Computed values

Within r2SCAN, neutral antisite As on the Al sublattice (As_{Al}) (site 2 of 5) in In₂Al₅As₆Sb (Cm, No. 8) (relative to the pure elements, supercell of 42 atoms) is found to have a defect formation enthalpy ΔHf of 2.56 eV.
Within PET-OMAD-S (machine-learned potential), BaYAg2 (P4/mmm) is found to have a mean atomic volume of 27.0 Å^3/atom.